Simulation summary

Q: What does optB88-vdW on rev-vdW-DF2 geometries give for an ordered monolayer of the carboxylic acid C9H18O2 (R-COOH → RCOO* + H*, R = octyl, H* on a surface anion) on adsorbate-free α-Al₂O₃(11̄02) (2.74 molecules per square nanometre, with 2 in the computational cell) (remark: not checked against measurements)?
A: The energy of reaction per attached molecule starting from the unfunctionalised substrate and the gas (negative if downhill) is -3.83 eV.

Task: estimate the r2SCAN result for a freestanding 0.47-nm-thick (011̄1)-oriented thin film of trigonal tantalum nitride (Ta₂N) [P3̄m1, no. 164] (6-atomic-layer slab, Ta-terminated on both sides, unrelaxed spacing of 0.18 Å to the subsurface N layer) (remark: not checked against measurements).
Answer: energy per atom relative to the bulk crystal at 0 K 0.706 eV atom⁻¹ and (E − E_bulk)/A at 0 K (A the nominal surface area) 1.98 J/m^2

Task: estimate the r²SCAN+rVV10 on rev-vdW-DF2 geometries result for an ordered monolayer of the thiol C11H25NS (R-SH → RS* + ½ H2, R = 11-aminoundecyl) on uncoated TiN(100) substrate (3.2 molecules per square nanometre, with 2 in the computational cell) (remark: not checked against measurements).
Answer: energy of reaction per attached molecule starting from the unfunctionalised substrate and the gas (negative if downhill) -2.31 eV and WF of the uncoated surface 2.79 eV

Q: What does binary-encounter-Bethe (BEB) theory on G0W0 levels//ωB97X-D3(BJ) give for gaseous CoOF (name: fluorooxocobalt) (remark: not checked against measurements)?
A: The total electron-impact ionization cross section at 200 eV is 5.79 Å², the total electron-impact ionization cross section at 500 eV is 3.97 Å² and the total electron-impact ionization cross section at 1000 eV is 2.58 Å².

Task: estimate the r²SCAN molecular dynamics result for a recoiling Hf atom in HfO2 (monoclinic baddeleyite structure, axes a < b < c, β = 99°, bonded to 7 O, 192-atom cell at 0 K, kicked along [-0.6 -0.44 1], 25° from pointing at a bonded neighbour, on a line that passes 0.9 Å from the O atom 2.0 Å ahead).
Answer: highest kinetic energy reached by any atom except the primary knock-on atom after a recoil of 11.9 eV 1.9 eV, highest kinetic energy reached by any atom except the primary knock-on atom after a recoil of 14.3 eV 2.3 eV, highest kinetic energy reached by any atom except the primary knock-on atom after a recoil of 15.7 eV 2.6 eV, highest kinetic energy reached by any atom except the primary knock-on atom after a recoil of 20.6 eV 3.7 eV, highest kinetic energy reached by any atom except the primary knock-on atom after a recoil of 24.8 eV 4.7 eV and highest kinetic energy reached by any atom except the primary knock-on atom after a recoil of 29.7 eV 6.0 eV

Task: estimate the r²SCAN+rVV10 result for an isolated slab with 6 metal-atom layers built from bulk ferroelectric Pca21 Hf₀.₅Zr₀.₅O₂ in the (100) orientation (P along c, Hf/Zr alternating planes, 1×2, bare, 1×Zn_Hf and 1×V_O per 51 Å² cell, dopants in cation layer 2 from the undoped film's lower-vacuum-level face) (remark: not checked against measurements).
Answer: Zn incorporation energy (source: wurtzite ZnO, sink: monoclinic HfO₂) 1.069 eV per Zn and change in the vacuum-level step ΔE_vac due to doping (high-E_vac minus low-E_vac surface, labeled before doping) -0.40 eV

Task: estimate the r²SCAN+rVV10//rev-vdW-DF2 result for N/Ti₅Si₃(0001) adlayer system with atomic N on the mixed Si/Ti termination (in-plane cell area 1.44 nm²) (remark: not checked against measurements; the surface itself rearranges; run without spin, with rev-vdW-DF2's change with spin added; the program warned about an electronic state).
Answer: average formation energy per adsorbate with respect to N₂ gas, 6.3 adsorbates/nm² -2.56 eV, average formation energy per adsorbate with respect to N₂ gas, 9.0 adsorbates/nm² -2.15 eV and average formation energy per adsorbate with respect to N₂ gas, 12.5 adsorbates/nm² -1.92 eV

Q: What does binary-encounter-Bethe (BEB) theory on Hartree-Fock orbitals with an ωB97M-V threshold give for gaseous W(CO)5(py) (name: pentacarbonyl(pyridine)tungsten) (remark: not checked against measurements; its ionization threshold is unsure)?
A: The total electron-impact ionization cross section at 8 eV is 0.290 Å², the total electron-impact ionization cross section at 10 eV is 1.63 Å², the total electron-impact ionization cross section at 12 eV is 3.01 Å², the total electron-impact ionization cross section at 15 eV is 5.14 Å², the total electron-impact ionization cross section at 20 eV is 9.76 Å² and the total electron-impact ionization cross section at 30 eV is 18.8 Å².

Task: estimate the r²SCAN+rVV10 result for an unsupported (010) thin film of β-phase (C2/m) Ga₂O₃ with a thickness of 12 cation layers (12.2 x 3.0 x 5.8 Å reference cell for hkl, uncovered surfaces) (remark: not checked against measurements).
Answer: average Bader charge per cation in cation layer 1 from each surface, both sides averaged 1.89 e, average Bader charge per cation in cation layer 2 from each surface, both sides averaged 1.92 e, average Bader charge per cation in cation layer 3 from each surface, both sides averaged 1.95 e, average Bader charge per cation in cation layer 4 from each surface, both sides averaged 1.95 e, average Bader charge per cation in cation layer 5 from each surface, both sides averaged 1.95 e and average Bader charge per cation in cation layer 6 from each surface, both sides averaged 1.95 e

Task: estimate the HSE06 ΔSCF on r²SCAN geometries result for a Ga atom (neighbours O at 1.89, 1.90, 1.93 and 2.25 Å; H at 1.62 Å; nearest metal Zn at 2.91 Å; 1.62 Å from the defect) at an O vacancy holding two H (charge 0; as two H on metals; the missing O was bonded to 2 Ga and 1 Zn; nearest metals Ga at 1.7 Å, Zn at 2.6 Å, Ga at 2.6 Å, Ga at 3.1 Å and Ga at 3.1 Å) in a-In–Ga–Zn–O with cation ratio In:Ga:Zn = 1:2:1 (remark: not checked against measurements; a learned potential made the glass; includes a lasting rearrangement of the glass).
Answer: core-electron binding energy shift ΔCEBE of Ga 2p from the Ga mean in the defect-free film -0.02 eV

Q: What does r2SCAN give for I interstitial migration in orthorhombic titanium silicide (TiSi) [Pnma, no. 62] (at rest I takes a site of Si and pushes that atom out, at the highest saddle for diffusion along [100], I next to 6 Ti and 3 Si, host Si/Ti displaced off the lattice sites)?
A: The lowest of the three local vibrational mode energies of I (host atoms fixed) is 18 meV, the intermediate ħω of the three localized I modes in a rigid host lattice is 21 meV and the highest I vibrational frequency ħω in the rigid-lattice approximation is 23 meV.

Task: estimate the PBEsol on r²SCAN geometries result for a Fe-for-W substitution in trigonal tungsten carbide (W₂C) [P3̄1m, no. 162] (element-rich limits at μ_i = μ_i(pure element) or where a vacancy formation energy reaches zero, other compounds neglected) (remark: not checked against measurements).
Answer: solution energy of Fe under W-rich conditions, relative to bulk Fe 0.57 eV and solution energy of Fe under C-rich conditions, relative to bulk Fe 0.46 eV

Q: What does PBEsol on HSE06 geometries give for the Hf-H pair (Hf_Al–Hᵢ) in aluminum nitride (AlN) (charge -1, spin 1/2, about C1 symmetry, nucleus: H with 2 Al at 1.80 to 1.81 Å and 1 Hf at 1.86 Å, part of the defect, 1.86 Å from the atom with the most spin)?
A: The A_iso(¹H) is -2.06 MHz, the electron–nuclear dipolar coupling A_dip of ¹H (A∥ = A_iso + 2A_dip) is 2.27 MHz and the local spin population from Voronoi analysis is 0.004 electrons.

Task: estimate the B2GP-PLYP-D3(BJ)//ωB97X-D3(BJ) result for dissociative electron capture by gaseous SeCl(NiPr₂) to form the SeCl⁻ anion and neutral NiPr₂ (remark: not checked against measurements).
Answer: E_th (thermochemical, 0 K) 0.00 eV

Q: What does PBEsol give for atomic bromine adsorbed on the (110) surface of cubic Mo [Im3̄m, no. 229] ((5 4 1̄) vicinal without reconstruction, 11.5 Å wide terraces separated by steps running along [11̄1], step-bound Br with 2-fold coordination to edge Mo, Br–Br spacing 8.1 Å along the step)?
A: The vertical distance above the unrelaxed step edge is 1.82 Å, the lateral distance from the unrelaxed step edge (positive towards the lower terrace) is 0.89 Å and the closest Br-Mo contact is 2.56 Å.

Task: estimate the harmonic transition-state theory on RPBE//rev-vdW-DF2 result for the Ir(acac)3* → Ir(CH₃C(O)CC(CH₃)O)(acac)2* + H* step on iridium (111) bearing 3.7 adsorbed CH₃ per nm² (1.61 nm² cell, acac: acetylacetonate) (remark: may be too fast, as any rise to the separated fragments isn't counted; the reactant is unbound in this method, so this means little).
Answer: base-10 logarithm of the forward reaction rate constant in s⁻¹ at 200 °C 8.8, base-10 logarithm of the forward reaction rate constant in s⁻¹ at 300 °C 9.6 and base-10 logarithm of the forward reaction rate constant in s⁻¹ at 400 °C 10.2

Task: estimate the HSE06 result for the B vacancy in h-BN [P6₃/mmc, no. 194] (total spin moment of 2 μB in the -1 charge state and 1 μB in the -2 charge state) (remark: such values missed their lab check).
Answer: Franck–Condon relaxation energy in charge state -1 after a vertical transition from charge state -2 1.36 eV and Franck–Condon relaxation energy in charge state -2 after a vertical transition from charge state -1 0.91 eV

Task: estimate the HSE06 result for the Ge-Zr pair (Ge_Si–Zr_Si) in low quartz (SiO₂) (-1 charge state, S = 1/2, symmetry close to C1) (remark: a lower, rearranged state exists).
Answer: summed spin population Σρ(Ge) 0.54 electrons, summed spin population Σρ(O) 0.44 electrons, summed spin population Σρ(Si) 0.02 electrons and summed spin population Σρ(Zr) 0.00 electrons

Task: estimate the r2SCAN result for a germanium vacancy (V_Ge) near the interface of SiO₂ with (001)-oriented Si₀.₅Ge₀.₅ biaxially strained to match silicon (interface 2, 9.0 Å on the Si₀.₅Ge₀.₅ side, 2 Ge + 2 Si coordination at the site, E_F = E_V of Si₀.₅Ge₀.₅, vs. Ge) (remark: one site in one model; not converged with the cell's size; not checked against measurements).
Answer: defect formation energy in charge state -1 3.21 eV

Q: What does HSE06 give for the Ga-vacancy pair (Ga_As–V_As) in gallium arsenide (GaAs) (charge 0, spin 1/2, about C1 symmetry, nucleus: As with 4 Ga at 2.45 to 2.50 Å, 4.12 Å from the atom with the most spin) (remark: the isotropic part lacks core polarization; in a test radical the isotropic part was over 25% off the all-electron value)?
A: The ⁷⁵As isotropic hyperfine coupling constant a_iso is 65.7 MHz and the ⁷⁵As anisotropic hyperfine constant b (A∥ = a + 2b) is 22.6 MHz.

Task: estimate the DD-PBE0 on HSE06 geometries result for Al on Zr's site next to Ta on Hf's site in HfZrO4 [Pc] (polar orthorhombic phase, Hf and Zr in alternate (001) planes, charge -1, spin 1/2, about C1 symmetry, nucleus: Ta with 7 O at 2.01 to 2.29 Å, part of the defect and with the most spin) (remark: transition-metal guests' couplings missed their lab check; much of the isotropic part may be the PAW potential's error; the PAW potential made test molecules' isotropic parts too large; the orbital term is left out, and may be large; the isotropic part lacks core polarization).
Answer: ¹⁸¹Ta isotropic hyperfine constant a -533 MHz

Task: estimate the r2SCAN result for diffusion of the pair of substitutional Mg and a vacancy on Si sites along the (131) twin boundary in C54 TiSi2 (a < b < c) (remark: not checked against measurements).
Answer: E_seg relative to the same defect in bulk TiSi₂ (negative = bound) -1.77 eV

Task: estimate the HSE06 ΔSCF result for a Zr atom (bonded to 1 H at 1.81 Å and 5 O at 2.06 to 2.31 Å; bonded to the added H; 1.0 Å into the amorphous ZrO2 from the interface) at interstitial H (charge -1; 0.4 Å into the amorphous SiO2 from the interface) in a stack of amorphous ZrO₂ film on amorphous SiO₂ (remark: atoms' shifts narrowly missed their lab check; one small model of the interface; includes a wider rearrangement of the stack).
Answer: ΔE_B(Zr 3d) referenced to the average line position inside the a-ZrO₂ layer without the defect -0.47 eV

Q: What does RPBE give for diffusion of B interstitials along the Σ5 (310) symmetric tilt boundary with [001] tilt axis in CsCl-type RuAl (remark: not checked against measurements)?
A: The E_seg relative to the same defect in bulk RuAl (negative = bound) is -1.28 eV.

Task: estimate the transition-state theory on RPBE with r²SCAN+rVV10's prefactor result for one adsorbed Pb atom on an Cu(110) substrate (remark: the same calculation in r2SCAN+rVV10 missed its lab check on barriers; the prefactor is assumed, and may be tenfold off).
Answer: exchange frequency per pathway with a surface atom at 25 °C 790000 s⁻¹, exchange frequency per pathway with a surface atom at 100 °C 1.4e+07 s⁻¹, exchange frequency per pathway with a surface atom at 250 °C 3.4e+08 s⁻¹ and exchange frequency per pathway with a surface atom at 400 °C 2.1e+09 s⁻¹

Q: What does PBEsol on r²SCAN+rVV10 geometries give for an isolated slab with 6 metal-atom layers built from bulk ferroelectric Pca21 ZrO₂ in the (001) orientation (polarization along c, 1×2 surface cell, positive and negative polar surfaces bearing 2 OH⁻ and 2 H⁺ respectively, Nd-doped (2 on Zr sites, with 1 O vacancy, per 53 Å² cell), dopants in the surface cation layer on the positive side) (remark: not checked against measurements; includes a lasting rearrangement of the host; sensitive to the arrangement of H)?
A: The change in vacuum-level offset upon doping (positive-polarization face minus negative-polarization face) is -0.29 eV.

Q: What does rev-vdW-DF2 give for AlI3 adsorbed on Al-terminated Al3Ta(110) precovered with 8.6 CH3O per nm² (1.4 nm² cell) (remark: an adsorbed state may be short-lived; the layer has a lower arrangement that the search missed)?
A: The aluminum–iodine bond length in the adsorbate is 2.51 Å.

Q: What does HSE06+rVV10 on r²SCAN+rVV10 geometries give for one Hf atom on suspended monolayer 1H-MoS₂ where the two S atoms of one column are both exchanged for O (remark: the same calculation in r2SCAN+rVV10 missed its lab check; the atom pulls one of the sheet's from its place)?
A: The −ΔE_ads at the most stable site, relative to the free atom is 5.46 eV, the E_TS − E_free atom for penetration through the sheet is -2.88 eV, the ΔE_min (ref. adatom on pristine sheet) is -2.83 eV and the saddle-point energy for permeation through the sheet, relative to an adatom on the pristine sheet is -0.24 eV.

Task: estimate the PBEsol ΔSCF on r²SCAN+rVV10 geometries result for a Mg atom (in C5H5Mg; bonded to 5 C, and to 3 O of the surface) of the adsorbed product of the step O-H* + MgCp2 → O-Mg(C5H5)* + CpH on hydroxylated anatase TiO₂ (001) facet with 4.7 singly coordinated OH groups per nm² (adsorbed at an areal density of 0.78/nm²) (remark: not checked against measurements; the real surface's full reconstruction is left out; the product may have lower forms).
Answer: Mg 2p3/2 CLS relative to Mg with 10 C neighbors in gaseous Mg(C5H5)2 -1.16 eV

Task: estimate the LDA result for layered hexagonal phase of GaN containing calcium at 25% and tin at 25% of the cation sites, constrained to stay flat (unstressed, disorder represented by a single Ga₂₄Ca₁₂Sn₁₂N₄₈ quasirandom cell) (remark: not checked against measurements).
Answer: a-axis lattice parameter 3.562 Å and lattice constant c 4.650 Å

Task: estimate the LAK on r²SCAN geometries result for Hg-doped InAs (F-43m, 2.8×10²⁰ cm⁻³, 1.56% of In sites substituted) (neutral dopant repeated periodically, cell clamped at the dopant-free r2SCAN+rVV10 lattice, SO coupling ignored) (remark: the same calculation in HSE06 missed its lab check).
Answer: Moss–Burstein shift from rigid-band doping of the pure host to the same hole concentration 0.239 eV, optical effective mass of the undoped host at the same hole concentration in the rigid-band approximation 0.482 mₑ and unscreened plasma energy E_p for an equal density of holes in the frozen band structure of the undoped crystal 0.891 eV

Task: estimate the ωB97M-V/SMD//B3LYP-D4 result for the aqueous cleavage of the Si-N bond of Si(NH2)(OH)2-N(SiH3)2 (a cluster model of silicon nitride) by HF2⁻ with NH4⁺ (3 further explicit waters, etchant at 1 mol/L, its parts already together, associative path) (remark: this method missed its lab check; probably overstates the barrier, as another protonated group would leave first; ωB97M-V's Si-N barriers are far below those from measured etch rates).
Answer: ΔG‡ component at 25 °C from the electronic energy in vacuum 16.4 kJ/mol, solvation contribution to the Gibbs free energy of activation (implicit solvent, 25 °C) 19.7 kJ/mol, zero-point energy contribution to the Gibbs free energy of activation at 25 °C -3.0 kJ/mol, ΔH‡_thermal (25 °C, excl. ZPE) -1.4 kJ/mol and −TΔS‡ at 25 °C 2.2 kJ/mol